1. polar orthorhombic (Pca21) Hf0.5Zr0.5O2 with Sr on 3.12% of the cation sites and compensating vacancies on 1.56% of the O sites, (001) film at -1% biaxial strain, one quasi-random Zr16Hf15SrO63 cell, uniform polarization reversal with oxygen crossing the cation planes, through Pbcm: r2SCAN+rVV10 (remark: not checked against measurements) polarisation switching barrier 143.4 meV per formula unit, energy of the switched state referenced to the as-built state, dopants staying on the same sites 0.7 meV per formula unit, spontaneous polarization Ps (half the switched charge along c) 64.3 μC cm⁻²
2. ferroelectric orthorhombic Hf0.5Zr0.5O2 (space group Pca21) with 1.56% of the anion sites occupied by N and 1.56% by F, zero stress, single Hf16Zr16O62NF SQS, homogeneous polarization switching via Pbcm, O ions crossing the cation planes: r2SCAN meta-GGA (remark: not checked against measurements) polarisation switching barrier 158.6 meV per formula unit, energy of the switched state referenced to the as-built state, dopants staying on the same sites 2.5 meV per formula unit, spontaneous polarization Ps (half the switched charge along c) 67.7 μC cm⁻²